Computed values

Task: estimate the PBEsol result for Co2PtNi6 (space group C2/m).
Answer: magnetization M 0.8 μ_B/atom

Q: What does PBEsol give for a neutral F interstitial in CdZnO2 (space group Cmmm) (32-atom cell)?
A: The calculated widest gap in the density of states around EF is 0.274 eV and the calculated E_gap (HOMO-LUMO) is 0.000 eV.

Task: estimate the MACE-MPA-0 (machine-learned potential) result for Pd₂Cu₇ (space group P3̄1m, trigonal).
Answer: B0 144 GPa

Q: What does PBEsol give for Ti₂Ta₄Nb (space group P1̄, triclinic)?
A: The volume per atom is 17 Å^3/atom.